Formula & Symmetry & Functional & Computed E$_{g}$ [eV] \\
\hline
Ca9In4N & I4/m & DFT (r2SCAN) & 0.00 \\
Au3Al & C2/m & DFT (r2SCAN) & 0.00 \\